Calculations on CdI2-type TiCl2 in P-3m1 with r2SCAN+rVV10 yield an energy of formation of -1.86 eV/atom. Experiment gives TiCl2 (P-3m1) a formation enthalpy of -513.8 kJ/mol (298 K).
Calculations on Hg2GeTe4 in I-4 (temperature: 600, bands: hse06, carriers: holes, doping: 19) with strained cells' stresses (r2SCAN) yield a longitudinal modulus, as AMSET was given it of 48 GPa.
Calculations on BiCsSn in #44 (temperature: 300) with Boltzmann equation in r2SCAN yield a mean lattice thermal conductivity in r2SCAN at 300 K of 0.25 W/(m K), a lattice thermal conductivity in its worst direction at 300 K by the Boltzmann equation in r2SCAN of 0.25 W/(m K), a ratio of the best direction's lattice thermal conductivity to the worst's at 300 K by the Boltzmann equation in r2SCAN of 1.05, a mean width of the phonons, as a share of their frequency, at 300 K by the Boltzmann equation in r2SCAN of 5.29 % and a share of the lattice thermal conductivity that is tunnelling between modes at 300 K by the Boltzmann equation in r2SCAN of 11.55 %.
Calculations on the (10-10) surface of ScAl3Se6 in P-31c with r2SCAN (remark: may be polar) yield a surface energy of 0.46 J/m2.
With HSE06, we obtain for Bi2O6SeTh2 in #139 a net moment of 0.00 μB/atom.
With HSE06, we obtain for CrScTe3 in #182 an energy of formation of -0.89 eV/atom.
Calculations on the (103) face of NbW2 in #139 with r2SCAN yield a surface energy of 3.14 J/m2.
Calculations on O2W in #4 with HSE06 yield an energy of formation of -1.91 eV/atom. As measured, O2W (P21/c) has a formation enthalpy of -589.5 kJ/mol (298.15 K).
With r2SCAN, we obtain for CoErGe in #189 a density of 9.39 g/cm³, an energy above competing phases of 30 meV/atom and a states at Fermi level of 0.24 per eV per atom.
Calculations on AgBaP3 in #19 with HSE06 yield a theoretical least direct gap of 1.59 eV.
With Meep, on r2SCAN with the gap of G0W0 from r2SCAN, we obtain for CsPt2S3 in #166 (gap: G0W0, wavelength: 193, period: 100, width: 30, height: 150) a wire-grid extinction ratio at 193 nm of 41.1 dB and a wire-grid transmittance at 193 nm of 29 %.
With r2SCAN, we obtain for half-Heusler NiSbY a density of 7.05 g/cm³, an energy above competing phases of -57 meV/atom and a cohesive energy of 4.76 eV/atom.
Calculations on Bi3Pb in #166 with r2SCAN+rVV10 yield a shear modulus of 16 GPa and a Young's modulus of 44 GPa.
Calculations on Ba2Sb4Si in #122 (temperature: 300, carriers: electrons, doping: 19) with r2SCAN yield a ratio of the best axis's peak power factor with electrons at 300 K by AMSET to the worst axis's at that doping of 1.6, a peak figure of merit with electrons at 300 K for an assumed lattice of 0.26, an electrons' deformation potential of 1.8 eV, an electronic permittivity, as AMSET was given it of 13.7 and a static permittivity, as AMSET was given it of 22.2.
With PBEsol+U, we obtain for Mn5O18Ti4 in #2 a static permittivity of 29.7.
Calculations on NiO3Si in #148 (temperature: 300, mass of: Si, mass: 178.5) with Boltzmann equation in r2SCAN+U, with Si's mass set to 178.5 (remark: without scattering by spins) yield a mean lattice thermal conductivity at 300 K by the Boltzmann equation in r2SCAN+U, with one element's mass changed of 19.88 W/(m K), a lattice thermal conductivity in its best direction at 300 K by the Boltzmann equation in r2SCAN+U, with one element's mass changed of 21.67 W/(m K), a lattice thermal conductivity in its worst direction at 300 K by the Boltzmann equation in r2SCAN+U, with one element's mass changed of 16.32 W/(m K), a ratio of the best direction's lattice thermal conductivity to the worst's at 300 K by the Boltzmann equation in r2SCAN+U, with one element's mass changed of 1.33, a mean lattice thermal conductivity with one isotope of each element at 300 K by the Boltzmann equation in r2SCAN+U, with one element's mass changed of 20.38 W/(m K) and a lattice thermal conductivity along a at 300 K by the Boltzmann equation in r2SCAN+U, with one element's mass changed of 21.67 W/(m K).
Calculations on AsAu2SbTe2 in #14 with r2SCAN+rVV10 yield an energy of formation of -0.08 eV/atom.
Calculations on luzonite-type Ga3InN4 with r2SCAN+rVV10 yield a bulk modulus of 183 GPa.
Calculations on the (001) face of Be2CaPt2 in #139 with r2SCAN yield a work function of 1.92 eV.
Calculations on Al4C4Ge in #186 with r2SCAN yield a theoretical band gap of 1.16 eV.
Calculations on RhIr4 in Immm with r2SCAN yield a volume of 14.1 Å³/atom.
Calculations on the (210) face of AsCs2Te3Tl in #198 with r2SCAN+rVV10 (remark: perhaps lowered by a distortion) yield a surface energy of 0.28 J/m2.
With HSE06, we obtain for AsLiMg in #216 a theoretical least direct gap of 2.26 eV.
With r2SCAN, we obtain for O2Si in #122 an energy of formation of -3.02 eV/atom. As measured, O2Si (quartz α) has a formation enthalpy of -910.9 kJ/mol.
Calculations on LaN2Sc in #129 (spin polarisation off) with r2SCAN yield a theoretical least direct gap of 0.49 eV.
Calculations on Cd3Na2O10Si3 in #15 with r2SCAN yield a bulk modulus of 84 GPa.
With r2SCAN, we obtain for C5MoTi3V in #160 a phonon-limited resistivity at 300 K of 56.3 μΩ cm.
With r2SCANh, we obtain for SrYBi3Nb2O11Te in P21 a net moment of 0.00 μB/atom.
Calculations on BeTe in F-43m (temperature: 300) with r2SCAN yield a lattice thermal conductivity in its best direction at 300 K by the Boltzmann equation in r2SCAN of 77.52 W/(m K), a mean lattice thermal conductivity with one isotope of each element at 300 K by the Boltzmann equation in r2SCAN of 153.42 W/(m K), a share of the heat-carrying phonons' scattering that is by four-phonon collisions at 300 K by the Boltzmann equation in r2SCAN of 10.1 %, a free path beyond which half of the heat is carried at 300 K by the Boltzmann equation in r2SCAN of 162.3 nm, a lattice thermal conductivity along a at 300 K by the Boltzmann equation in r2SCAN of 77.52 W/(m K) and a lattice thermal conductivity along b at 300 K by the Boltzmann equation in r2SCAN of 77.52 W/(m K).
With r2SCAN+U, we obtain for AlWO4 in Pmn21 (temperature: 300) a lattice thermal conductivity along c at 300 K by the Boltzmann equation in r2SCAN+U of 7.87 W/(m K).
With r2SCAN+rVV10, we obtain for the (112) face of KPtRb in #62 a surface energy of 0.41 J/m2.
Calculations on Ag4Ba4K2Li2Po3Te9 in #25 with r2SCAN yield an energy of formation of -1.08 eV/atom.